First-principles data

TiRu2Si, (110) film, about 15 Å thick, with Ge for the outermost Si / HSE06 / N(E) within ~0.2 eV of EF 0.188 states/eV per atom
TaNbNi(100) slab in No. 70, 3.8 Å film / r2SCAN+SOC (remark: doubtful: the average over energy may be far from the value at the Fermi level itself, and can even change the other way) / N(E) within ~0.2 eV of EF 1.207 states/eV per atom
Ba2SrGa in No. 123 / PBEsol / N(E) within ~0.2 eV of EF 0.876 states/eV per atom / average Fermi velocity 3.156 10⁵ m/s / Voigt–Reuss–Hill shear modulus 11.16 GPa / E_Hill 27.06 GPa / elastic stiffness coefficient c11 35.67 GPa / elastic stiffness coefficient c12 7.44 GPa
Ta3Pt4(110) slab in No. 139, 4.7 Å film / r²SCAN (remark: doubtful) / N(E) within ~0.2 eV of EF 0.615 states/eV per atom
La3GeN(100) slab in No. 127, 7.0 Å film / r2SCAN-L / N(E) within ~0.2 eV of EF 1.326 states/eV per atom
TaMo5(10-10) slab in No. 164, 11.6 Å film / r2SCAN+D3(BJ)-ATM+SOC / N(E) within ~0.2 eV of EF 0.661 states/eV per atom
MgLaAgIn in F-43m, (110) surface, 7.7 Å film / HSE06 / N(E) within ~0.2 eV of EF 0.375 states/eV per atom
AgSn4Se5 in I4/m / PBEsol / N(E) within ~0.2 eV of EF 0.355 states/eV per atom
Fe5Pt2Pd2Ni(110) slab in No. 99, 7.5 Å film / r²SCAN / N(E) within ~0.2 eV of EF 0.738 states/eV per atom / degree of spin polarisation around EF -66.02 % / highest spin magnetic moment among all atomic sites 3.419 μ_B
IrAl3 in No. 63 / PBEsol / N(E) within ~0.2 eV of EF 0.223 states/eV per atom
ordered Ga0.5Al0.5As(11-20) slab in No. 164, 9.4 Å film / r²SCAN (remark: doubtful: the cell's symmetry or starting geometry may have kept it from a lower structure) / N(E) within ~0.2 eV of EF 0.324 states/eV per atom
Pd6CuAs in I4/mmm, (100) surface, 10.1 Å film / r2SCAN+rVV10 / N(E) within ~0.2 eV of EF 0.667 states/eV per atom
Pd2In(110) slab in No. 12, 7.4 Å film / BEEF-vdW / N(E) within ~0.2 eV of EF 0.489 states/eV per atom
YScAuAg, (110) film, about 10 Å thick, with Cu for the outermost Ag / r²SCAN / N(E) within ~0.2 eV of EF 0.869 states/eV per atom
Ta5Cr(010) slab in No. 65, 13.6 Å film / HSE06 / N(E) within ~0.2 eV of EF 0.936 states/eV per atom
YNiAl3(010) slab in No. 62, 4.0 Å film / LDA / N(E) within ~0.2 eV of EF 0.948 states/eV per atom
HfRuGa in P-62m, (10-10) surface, 6.1 Å film / r²SCAN / N(E) within ~0.2 eV of EF 0.984 states/eV per atom
Ba6Pt2Au(10-10) slab in No. 162, 13.7 Å film / r2SCAN+rVV10+SOC / N(E) within ~0.2 eV of EF 0.748 states/eV per atom
V2Rh3 in No. 71 / r²SCAN / N(E) within ~0.2 eV of EF 0.960 states/eV per atom
Ti7Sn4 in R-3m, (10-11) surface, 4.8 Å film / PBEsol / N(E) within ~0.2 eV of EF 1.029 states/eV per atom
AgCu4Al2(100) slab in No. 139, 4.5 Å film / vdW-DF2 (remark: doubtful) / N(E) within ~0.2 eV of EF 0.448 states/eV per atom
manganese monoboride (MnB) in No. 63, (100) slab, 8.7 Å film / r²SCAN / N(E) within ~0.2 eV of EF 0.500 states/eV per atom / degree of spin polarisation around EF -23.50 % / highest spin magnetic moment among all atomic sites 3.473 μ_B
ordered LaPd2In0.5Al0.5 in No. 164 / WC / N(E) within ~0.2 eV of EF 0.530 states/eV per atom
Co4Zn(101) slab in No. 87, 8.9 Å film / PBEsol / N(E) within ~0.2 eV of EF 1.154 states/eV per atom / degree of spin polarisation around EF -66.61 % / highest spin magnetic moment among all atomic sites 1.748 μ_B
Fe3PtNi3(100) slab in No. 107, 5.1 Å film / r²SCAN (remark: doubtful: the cells may differ in a second way, such as a distortion that only some of them made, so their differences needn't come from the stated change) / N(E) within ~0.2 eV of EF 0.782 states/eV per atom / degree of spin polarisation around EF -57.26 %
Ac4CoCl5(100) slab in No. 71, 6.0 Å film / vdW-DF2 / N(E) within ~0.2 eV of EF 0.304 states/eV per atom
Au6Ag2Ge(110) slab in No. 65, 13.8 Å film / LDA / N(E) within ~0.2 eV of EF 0.355 states/eV per atom
Ta4Co5(100) slab in No. 139, 16.0 Å film / r²SCAN / N(E) within ~0.2 eV of EF 0.870 states/eV per atom
HfCo2Al5(100) slab in No. 139, 9.8 Å film / HSE06 / N(E) within ~0.2 eV of EF 0.406 states/eV per atom
Cu2PSe4(101) slab in No. 121, 9.7 Å film / r²SCAN / N(E) within ~0.2 eV of EF 0.793 states/eV per atom
nickel selenide (NiSe) in No. 136, (110) slab, 9.1 Å film / LDA / N(E) within ~0.2 eV of EF 0.903 states/eV per atom
MnRhTe in No. 216 / WC / N(E) within ~0.2 eV of EF 0.411 states/eV per atom / average Fermi velocity 5.051 10⁵ m/s / degree of spin polarisation around EF 90.48 % / highest spin magnetic moment among all atomic sites 3.800 μ_B